When Mg30NiAlO32 (No. 123) is calculated with r²SCAN+U, the nickel 3d occupation number per atom is 8.9, the VBM-referenced center of mass of the occupied Ni 3d partial DOS is -1.88 eV, the aluminum 3p occupation number per atom is 0.7, the VBM-referenced center of mass of the occupied Al 3p partial DOS is -8.01 eV, the oxygen 2p occupation number per atom is 5.5 and the VBM-referenced center of mass of the occupied O 2p partial DOS is -6.17 eV.
We ran r²SCAN on Ni10GeB3 (No. 225) and found that its boron 2p occupation number per atom is 2.8 and its occupied B 2p band centre relative to E_F is -4.75 eV.